gaseous SiCl(OMe), name: chloro(methoxo)silicon
functional: binary-encounter-Bethe (BEB) theory on Hartree-Fock orbitals with an ωB97M-V threshold
remark: this method missed its lab check
σ_max (total electron-impact ionization): 10.2 Å²

gaseous SiF3(NHtBu), name: (tert-butylamino)trifluorosilane
functional: binary-encounter-Bethe (BEB) theory on Hartree-Fock orbitals with an ωB97M-V threshold
remark: this method missed its lab check
σ_max (total electron-impact ionization): 16.5 Å²

gaseous AsH2(NHtBu), name: (tert-butylamino)arsine
functional: binary-encounter-Bethe (BEB) theory on Hartree-Fock orbitals with an ωB97M-V threshold
remark: this method missed its lab check
σ_max (total electron-impact ionization): 17.4 Å²

gaseous TaCl4(OCH2CF3), name: tetrachloro(2,2,2-trifluoroethoxo)tantalum
functional: binary-encounter-Bethe (BEB) theory on G0W0 levels//ωB97X-D3(BJ)
remark: not checked against measurements
σ_max (total electron-impact ionization): 25.9 Å²
energy of the electron-impact ionisation cross-section maximum: 82 eV

gaseous SFCl, name: chlorofluorosulfur
functional: binary-encounter-Bethe (BEB) theory on G0W0 levels//ωB97X-D3(BJ)
remark: this method missed its lab check
σ_max (total electron-impact ionization): 7.67 Å²

gaseous Me2SO2, name: dimethyl sulfone
functional: binary-encounter-Bethe (BEB) theory on G0W0 levels//ωB97X-D3(BJ)
remark: this method missed its lab check
σ_max (total electron-impact ionization): 11.8 Å²

gaseous Ni(OH)(iPr-amd), name: (N,N'-diisopropylacetamidinato)(hydroxo)nickel
functional: binary-encounter-Bethe (BEB) theory on Hartree-Fock orbitals with an ωB97M-V threshold
remark: not checked against measurements
σ_max (total electron-impact ionization): 27.5 Å²
energy of the electron-impact ionisation cross-section maximum: 84 eV

gaseous P(tBu), name: (tert-butyl)phosphorus
functional: binary-encounter-Bethe (BEB) theory on Hartree-Fock orbitals with an ωB97M-V threshold
remark: this method missed its lab check
σ_max (total electron-impact ionization): 14.4 Å²

gaseous Pd(O2CH), name: (formato)palladium
functional: binary-encounter-Bethe (BEB) theory on G0W0 levels//ωB97X-D3(BJ)
remark: not checked against measurements
σ_max (total electron-impact ionization): 12.0 Å²
energy of the electron-impact ionisation cross-section maximum: 86 eV

gaseous YH(tBu)2, name: bis(tert-butyl)hydridoyttrium
functional: binary-encounter-Bethe (BEB) theory on Hartree-Fock orbitals with an ωB97M-V threshold
remark: not checked against measurements
σ_max (total electron-impact ionization): 27.0 Å²
energy of the electron-impact ionisation cross-section maximum: 71 eV

gaseous Rh(PF3), name: (trifluorophosphine)rhodium
functional: binary-encounter-Bethe (BEB) theory on G0W0 levels//ωB97X-D3(BJ)
remark: not checked against measurements
σ_max (total electron-impact ionization): 13.3 Å²
energy of the electron-impact ionisation cross-section maximum: 90 eV

gaseous ZnMe(NiPr2), name: (diisopropylamido)(methyl)zinc
functional: binary-encounter-Bethe (BEB) theory on G0W0 levels//ωB97X-D3(BJ)
remark: this method missed its lab check
σ_max (total electron-impact ionization): 26.1 Å²

gaseous InMe3(CO), name: carbonyltrimethylindium
functional: binary-encounter-Bethe (BEB) theory on Hartree-Fock orbitals with an ωB97M-V threshold
remark: this method missed its lab check
σ_max (total electron-impact ionization): 16.1 Å²

gaseous MoOClI, name: chloroiodooxomolybdenum
functional: binary-encounter-Bethe (BEB) theory on G0W0 levels//ωB97X-D3(BJ)
remark: not checked against measurements
σ_max (total electron-impact ionization): 14.8 Å²
energy of the electron-impact ionisation cross-section maximum: 68 eV

gaseous Ga(CF3), name: (trifluoromethyl)gallium
functional: binary-encounter-Bethe (BEB) theory on G0W0 levels//ωB97X-D3(BJ)
remark: this method missed its lab check
σ_max (total electron-impact ionization): 8.48 Å²

gaseous CoI3, name: cobalt triiodide
functional: binary-encounter-Bethe (BEB) theory on G0W0 levels//ωB97X-D3(BJ)
remark: not checked against measurements
σ_max (total electron-impact ionization): 19.2 Å²
energy of the electron-impact ionisation cross-section maximum: 59 eV

gaseous SiHMe(OEt), name: ethoxohydrido(methyl)silicon
functional: binary-encounter-Bethe (BEB) theory on G0W0 levels//ωB97X-D3(BJ)
remark: this method missed its lab check
σ_max (total electron-impact ionization): 14.6 Å²

gaseous HfBr(NMe2)2, name: bromobis(dimethylamido)hafnium
functional: binary-encounter-Bethe (BEB) theory on G0W0 levels//ωB97X-D3(BJ)
remark: not checked against measurements
σ_max (total electron-impact ionization): 27.0 Å²
energy of the electron-impact ionisation cross-section maximum: 68 eV

gaseous PO2(OH), name: hydroxodioxophosphorus
functional: binary-encounter-Bethe (BEB) theory on G0W0 levels//ωB97X-D3(BJ)
remark: this method missed its lab check
σ_max (total electron-impact ionization): 7.25 Å²

gaseous PI2, name: phosphorus diiodide
functional: binary-encounter-Bethe (BEB) theory on G0W0 levels//ωB97X-D3(BJ)
remark: this method missed its lab check
σ_max (total electron-impact ionization): 15.2 Å²

gaseous InH2F, name: fluorodihydridoindium
functional: binary-encounter-Bethe (BEB) theory on G0W0 levels//ωB97X-D3(BJ)
remark: this method missed its lab check
σ_max (total electron-impact ionization): 6.15 Å²

gaseous TeH(NHMe), name: hydrido(methylamido)tellurium
functional: binary-encounter-Bethe (BEB) theory on G0W0 levels//ωB97X-D3(BJ)
remark: this method missed its lab check
σ_max (total electron-impact ionization): 11.6 Å²

gaseous Ti(NMe2)3(SMe), name: tris(dimethylamido)(methanethiolato)titanium
functional: binary-encounter-Bethe (BEB) theory on G0W0 levels//ωB97X-D3(BJ)
remark: not checked against measurements
σ_max (total electron-impact ionization): 38.5 Å²
energy of the electron-impact ionisation cross-section maximum: 70 eV

gaseous SiH2(thf), name: dihydrido(tetrahydrofuran)silicon
functional: binary-encounter-Bethe (BEB) theory on G0W0 levels//ωB97X-D3(BJ)
remark: this method missed its lab check
σ_max (total electron-impact ionization): 17.3 Å²